| Crystal | Space group | Functional | Remark | Result |
|---|---|---|---|---|
| ZnGaAlS$_4$ | I$\bar{4}$ | r²SCAN shifted to the HSE06 gap | - | long-wavelength refractive index 2.26; high-frequency relative permittivity 5.11; 589 nm refractive index 2.34; long-wavelength birefringence 0.000; optical birefringence at 589 nm 0.002; Abbe number V$_d$ 21 |
| YNbON$_2$ | Pmc2$_1$ | r²SCAN shifted to the HSE06 gap | - | long-wavelength refractive index 2.87; high-frequency relative permittivity 8.21; 589 nm refractive index 3.17; long-wavelength birefringence 0.277; optical birefringence at 589 nm 0.419; direct absorption onset at α = 1 μm⁻¹ 2.55 eV |
| C$_{20}$H$_{24}$CuN$_2$O$_4$ | P$\bar{1}$ | r²SCAN+rVV10 shifted to the HSE06 gap | - | long-wavelength refractive index 1.73; high-frequency relative permittivity 2.99; 589 nm refractive index 1.76; long-wavelength birefringence 0.308; optical birefringence at 589 nm 0.342; Abbe number V$_d$ 30 |
| infinite-layer SrCuO2 | P4/mmm | r²SCAN shifted to the HSE06 gap | - | long-wavelength refractive index 2.49; high-frequency relative permittivity 6.18; 589 nm refractive index 2.88; long-wavelength birefringence 0.795; optical birefringence at 589 nm 1.259; direct absorption onset at α = 1 μm⁻¹ 2.91 eV |
| C$_4$H$_{10}$Cl$_4$NbS$_2$ | P2$_1$ | r²SCAN+rVV10 shifted to the HSE06 gap | - | long-wavelength refractive index 1.85; high-frequency relative permittivity 3.41; 589 nm refractive index 1.81; long-wavelength birefringence 0.064; optical birefringence at 589 nm 0.117; direct absorption onset at α = 1 μm⁻¹ 1.85 eV |
| TaVF$_6$ | R$\bar{3}$m | r²SCAN+U shifted to the HSE06 gap | - | long-wavelength refractive index 1.56; high-frequency relative permittivity 2.43; 589 nm refractive index 1.67; long-wavelength birefringence 0.010; optical birefringence at 589 nm 0.033; direct absorption onset at α = 1 μm⁻¹ 2.30 eV |
| RbPdPS$_4$ | I4/mcm | r²SCAN+rVV10 shifted to the HSE06 gap | - | long-wavelength refractive index 2.09; high-frequency relative permittivity 4.37; 589 nm refractive index 2.20; long-wavelength birefringence 0.441; optical birefringence at 589 nm 0.570; direct absorption onset at α = 1 μm⁻¹ 3.21 eV |
| Cs3KSe2 | P-4m2 | r²SCAN+rVV10 shifted to the HSE06 gap | - | long-wavelength refractive index 1.88; high-frequency relative permittivity 3.52; 589 nm refractive index 1.98; long-wavelength birefringence 0.001; optical birefringence at 589 nm 0.002; direct absorption onset at α = 1 μm⁻¹ 3.22 eV |
| PaO(AsO4) | C2/c | r²SCAN shifted to the HSE06 gap | - | long-wavelength refractive index 1.79; high-frequency relative permittivity 3.19; 589 nm refractive index 1.81; long-wavelength birefringence 0.105; optical birefringence at 589 nm 0.113; Abbe number V$_d$ 40 |
| NaLa5Se8 | I-4 | r²SCAN+rVV10 shifted to the HSE06 gap | - | long-wavelength refractive index 2.76; high-frequency relative permittivity 7.62; 589 nm refractive index 3.04; long-wavelength birefringence 0.023; optical birefringence at 589 nm 0.020; direct absorption onset at α = 1 μm⁻¹ 2.62 eV |
| BaGe$_2$F$_6$ | C2/c | r²SCAN shifted to the HSE06 gap | - | long-wavelength refractive index 1.60; high-frequency relative permittivity 2.57; 589 nm refractive index 1.63; long-wavelength birefringence 0.022; optical birefringence at 589 nm 0.025; Abbe number V$_d$ 37 |
| Fr$_2$LiSmI$_6$ | Fm$\bar{3}$m | r²SCAN+rVV10 shifted to the HSE06 gap | 4f levels left out | long-wavelength refractive index 1.97; high-frequency relative permittivity 3.89; 589 nm refractive index 2.04; Abbe number V$_d$ 18; direct absorption onset at α = 1 μm⁻¹ 4.10 eV; calculated energy difference ΔE (absorption onset minus band gap) 0.17 eV |